DFT results

formula & space group & theory & remark & ΔH_f [eV/atom] \\
\hline
VCrMnGe & F-43m & MACE-MPA-0 (machine-learned potential) & - & -0.2 \\
LaGaSbBi & C2221 & DFT (PBEsol) & - & -0.7 \\
Ta8Nb3 & C2/m & PET-OMat-S (machine-learned potential) & - & 0.0 \\
Al3PAs2 & P63mc & vdW-DF-cx & doubtful: it includes the strain energy of another functional's geometry & -0.5 \\
In8Se & I4/mmm & PET-OMAD-S (machine-learned potential) & - & 0.0 \\
MgRu2Sn2 & P4/mbm & r²SCAN+SOC & doubtful: it includes the strain energy of another functional's geometry & -0.1 \\
LaTaSi3 & P63/mmc & DFT (PBEsol) & - & -0.7 \\
FrAgSnF6 & P312 & HSE06 hybrid DFT & - & -2.4 \\